Simulation summary

| crystal | case | functional | remark | result |
|---|---|---|---|---|
| atom of cobalt in place of silicon at the coincidence boundary between (0001)-oriented titanium and the Si-terminated (111) face of CoSi2 | one antisite atom per 0.86 nm², matched at 7:12 surface cells, rotated by 10.9°, Ti strained by -2.2% and -2.2% | RPBE | the same calculation in r2SCAN missed its lab check; an idealized interface, with no sites tried inside the Ti; the partner has distorted; the interface was relaxed in a higher electronic state; the conductor would break within itself first | antisite-induced change in work of separation (Rice–Wang, per atom, antisite on the Ti fracture surface, negative if embrittling) 0.26 eV |
| Al substituting for Ru at the Σ5 (210)[001] symmetric tilt grain boundary in RuAl with the CsCl structure | one antisite atom per 1.19 nm² | DFT-PBEsol | not checked against measurements | Rice-Wang change in work of separation per antisite atom, with the antisite atom at its most stable site on either fracture surface (negative = embrittling) -0.67 eV |
| Cu substituting for Al at the metastable form of the coincidence interface of Al-terminated θ-CuAl2(001) with N-terminated WC-type TaN(0001) | one antisite atom per 1.08 nm², matched at 3:15 surface cells, rotated by 15°, TaN strained by 0.1% and -3.7% | RPBE | the same calculation in r2SCAN missed its lab check; an idealized interface, with no sites tried inside the TaN; the clean interface may be only metastable; a lower structure may exist; the fracture surfaces are metastable; a lower, rearranged form isn't counted; the conductor would break within itself first | negative of the Rice–Wang embrittling potency for an antisite atom on the CuAl2 fracture surface 0.07 eV |
| Al substituting for Sc at the Al3Sc(111)/Ta-terminated WC-type TaN(0001) coincidence interface | one antisite atom per 0.87 nm², matched at 1:4 surface cells, rotated by 0°, TaN strained by -1.6% and -1.6% | DFT-r2SCAN | this method missed its lab check; an idealized interface, with no sites tried inside the TaN; the host has moments that may be an artifact; the conductor would break within itself first | negative of the Rice–Wang embrittling potency for an antisite atom on the Al3Sc fracture surface 0.05 eV; change in work of separation normalised per unit area, antisite on the Al3Sc fracture surface 0.01 J/m² |